compound & system & method & remark & result \\
\hline
TiO$_{2}$ in the anatase structure & (101) film at +3% biaxial strain, space group C2/m, the ideal anatase cell's axes, single domain at 0 K and fixed strain & PBEsol & the same calculation in r2SCAN+rVV10 missed its lab check & isotropic average of the static dielectric tensor 84.6; static k value in the film thickness direction 46.7; total (electronic + ionic) dielectric constant along a 51.3; static permittivity ε$_{b}$ 173; c-axis static dielectric constant 30.0 \\
HfO$_{2}$:Ca (Pca2₁, 3.12% cation-site substitution, 1.56% of O sites vacant for charge balance) & (001) film at -3% biaxial strain, one quasi-random Hf31CaO63 cell & LDA & not checked against measurements & average clamped static dielectric constant 19.6; static relative permittivity ε$_{r}$ along the film normal at constant strain 21.1; mean optical dielectric constant 5.13; long-axis (a) static dielectric constant, strain-clamped 17.3; static dielectric tensor component ε$_{22}$ at constant strain 20.3; static dielectric constant parallel to the polarization axis c at constant strain 21.1 \\
perovskite-type SrTiO$_{3}$ in which zirconium replaces 1 of the titanium atoms in 4 formula units & (001) film at +3% biaxial strain, space group P1, pseudocubic axes a ≤ b, single domain at 0 K and fixed strain & LDA & the same calculation in r2SCAN+rVV10 missed its lab check; a very soft mode makes the permittivity uncertain normal to the film; for one orientation of the dopants; the cell is polar, so this may be a frozen ferroelectric's response; omits the quantum motion that keeps real SrTiO3 non-polar & isotropic average of the static dielectric tensor 68.1; static k value in the film thickness direction 102; total (electronic + ionic) dielectric constant along a 50.1; static permittivity ε$_{b}$ 52.7; c-axis static dielectric constant 102 \\
monoclinic Hf$_{0.5}$Zr$_{0.5}$O$_{2}$, space group P21/c, doped with boron (6.25% of cation sites) and containing 1.56% compensating oxygen vacancies & stress-free, one quasi-random Hf15Zr15B2O63 cell & PBEsol & - & average clamped static dielectric constant 18.4; minimum principal value of the static relative permittivity tensor at fixed strain 15.9; intermediate principal static dielectric constant at constant strain 19.1; highest principal static k value at fixed strain 20.4 \\
(Y,Si):HfO$_{2}$, tetragonal P42/nmc, 12.5% Y plus 6.25% Si cation-site substitution with compensating vacancies on 3.12% of O sites & stress-free, one quasi-random Hf26Y4Si2O62 cell & HSE06 & the same calculation in r2SCAN+rVV10 missed its lab check; the tetragonal cell is distorted, and is tetragonal only on average; the cell is held, and may deform if free & average clamped static dielectric constant 28.2; minimum principal value of the static relative permittivity tensor at fixed strain 21.8; intermediate principal static dielectric constant at constant strain 26.8; highest principal static k value at fixed strain 36.0 \\
polar orthorhombic (Pca21) HfO2 with Ba on 3.12% of the cation sites and compensating vacancies on 1.56% of the O sites & (111) film at 0% biaxial strain, one quasi-random Hf31BaO63 cell & r2SCAN & not checked against measurements & average clamped static dielectric constant 22.0; static relative permittivity ε$_{r}$ along the film normal at constant strain 22.2; mean optical dielectric constant 4.69; long-axis (a) static dielectric constant, strain-clamped 19.8; static dielectric tensor component ε$_{22}$ at constant strain 23.2; static dielectric constant parallel to the polarization axis c at constant strain 22.9 \\
tetragonal P42/nmc HfO$_{2}$ with Ce substituting 6.25% of the cations & clamped to the polar phase's (001) plane at -2% biaxial strain, in its own lowest orientation, one quasi-random Hf30Ce2O64 cell & PBEsol & the same calculation in r2SCAN+rVV10 missed its lab check; functionals disagree widely & average clamped static dielectric constant 66.9; static relative permittivity perpendicular to the film (constant strain, fourfold axis normal to the film) 19.5; minimum principal value of the static relative permittivity tensor at fixed strain 19.5; intermediate principal static dielectric constant at constant strain 76.4; highest principal static k value at fixed strain 104.8 \\
P42/nmc-phase Hf$_{0.5}$Zr$_{0.5}$O$_{2}$ whose cation sites are 3.12% Ba and whose O sites are 1.56% vacant, the vacancies compensating the dopant & clamped to the polar phase's (111) plane at +2% biaxial strain, in its own lowest orientation, one quasi-random Zr16Hf15BaO63 cell & r2SCAN+rVV10 & this method missed its lab check; the tetragonal cell is distorted, and is tetragonal only on average & average clamped static dielectric constant 30.9; static permittivity normal to the film at fixed strain, with its fourfold axis at about 55° to the film's normal 25.6; minimum principal value of the static relative permittivity tensor at fixed strain 25.0; intermediate principal static dielectric constant at constant strain 26.2; highest principal static k value at fixed strain 41.4 \\
polar orthorhombic (Pca21) Hf0.5Zr0.5O2 with Ga on 6.25% of the cation sites and compensating vacancies on 1.56% of the O sites & stress-free, one quasi-random Hf15Zr15Ga2O63 cell & r2SCAN & - & average clamped static dielectric constant 25.3; long-axis (a) static dielectric constant, strain-clamped 20.6; static dielectric tensor component ε$_{22}$ at constant strain 26.4; static dielectric constant parallel to the polarization axis c at constant strain 28.9 \\
Sr-doped polar orthorhombic ZrO$_{2}$ (Pca2₁) with Sr on 6.25% of cation sites, compensating vacancies on 3.12% of O sites, and the dopants filling adjacent cation planes normal to b in turn & stress-free, Zr30Sr2O62 cell & r2SCAN & - & average clamped static dielectric constant 26.3; long-axis (a) static dielectric constant, strain-clamped 23.8; static dielectric tensor component ε$_{22}$ at constant strain 26.7; static dielectric constant parallel to the polarization axis c at constant strain 28.3 \\
polar orthorhombic (Pca21) ZrO2 with Y on 12.5% of the cation sites and Nb on 12.5% of the cation sites & stress-free, one quasi-random Zr24Y4Nb4O64 cell & r2SCAN & - & average clamped static dielectric constant 29.1; long-axis (a) static dielectric constant, strain-clamped 23.1; static dielectric tensor component ε$_{22}$ at constant strain 31.2; static dielectric constant parallel to the polarization axis c at constant strain 33.0 \\
monoclinic (P21/c) HfO$_{2}$ with Al on 6.25% and Ti on 3.12% of cation sites and compensating vacancies on 1.56% of O sites & stress-free, one quasi-random Hf29Al2TiO63 cell & r2SCAN+rVV10 & - & average clamped static dielectric constant 17.9; minimum principal value of the static relative permittivity tensor at fixed strain 14.6; intermediate principal static dielectric constant at constant strain 18.4; highest principal static k value at fixed strain 20.8 \\